Calculated properties

1. monoclinic ZrO2 (P21/c), Zr vacancy: hybrid DFT (HSE06) (remark: the host may rearrange around v_Zr(-1); v_Zr can rearrange into a lower defect) transition level above valence band (-1/-4) 2.02 eV, transition level below conduction band (-1/-4) 3.19 eV
2. orthorhombic bismuth vanadate, vanadium on the Bi site: DD-RSH-CAM transition level above valence band (-1/-2) 3.77 eV, transition level below conduction band (-1/-2) 0.74 eV
3. HfO2 (Pca21), F on O's site next to Mg on Hf's site: PBE0 transition level above valence band (-1/-3) 6.18 eV
4. β-silicon nitride, H-C pair (H_{i}–C_{N}): DFT (r2SCAN) transition level above valence band (+2/0) -0.62 eV, transition level above valence band (0/-2) 3.95 eV
5. MgGa2SiAs4 (I-42m, No. 121), Tm incorporated on the Mg sublattice (TmMg): r2SCAN with HSE06 band edges (remark: 4f levels left out) transition level above valence band (+1/0) 1.54 eV, transition level below conduction band (+1/0) 0.01 eV
6. rocksalt lanthanum phosphide, O incorporated on the P sublattice (OP): hybrid DFT (HSE06) transition level above valence band (+1/0) 0.13 eV, transition level below conduction band (+1/0) 0.00 eV
7. KZn2(BO3)Cl2 (R32, No. 155), Be incorporated on the B sublattice (BeB): hybrid DFT (HSE06) (remark: further charges may be stable) transition level above valence band (0/-1) 1.27 eV, transition level below conduction band (0/-1) 4.32 eV
8. Mg6Se5S (C2/m), Se vacancy, site 4g at 0 0.33 0: r2SCAN with HSE06 band edges (remark: further charges may be stable) transition level above valence band (+2/+1) 2.13 eV, transition level below conduction band (+2/+1) 0.65 eV, transition level above valence band (+1/0) 2.31 eV, transition level below conduction band (+1/0) 0.47 eV